First-principles data

Compound & Symmetry & Case & Functional & Remark & Result \\
\hline
hexagonal InGaS2 & P-6m2 & - & PBE+D3(BJ) & - & directional harmonic mean hole mass ⟨1/mh*⟩⁻¹ 0.366 m0; arithmetic mean of the Voigt and Reuss shear moduli 17.71 GPa; Hill Young's modulus EH 44.77 GPa; elastic tensor component C11 87.40 GPa; elastic tensor component C12 26.77 GPa \\
calcite-type zinc carbonate & - & -1% biaxial strain parallel to (10-10) & PBE & doubtful & mean in-plane stress σ∥ (positive = tensile) -1.776 GPa \\